r2SCAN+rVV10 with HSE06 band edges run on 1L-ZrSeS/1L-tin disulfide (remark: this method failed a lab check: barrier for holes) finished: valence band offset Ev(SnS2) − Ev(ZrSeS) = -1.130 eV
r2SCAN+rVV10 with HSE06 band edges run on 1L-lead iodide/1L-In2Se3-down (remark: this method failed a lab check: barrier for holes) finished: valence band offset Ev(In2Se3-down) − Ev(PbI2) = 1.312 eV
r2SCAN+rVV10 with HSE06 band edges run on 1L-In2Se3-tet/1L-bismuth selenide (remark: unreliable, as it has next to no gap; this method failed a lab check: barrier for holes) finished: valence band offset Ev(Bi2Se3) − Ev(In2Se3-tet) = -0.827 eV
r2SCAN+rVV10 with HSE06 band edges run on TiNBr on Bi2Te2Se (remark: unreliable, as it has next to no gap; this method failed a lab check: barrier for holes) finished: valence band offset Ev(Bi2Te2Se) − Ev(TiNBr) = 1.282 eV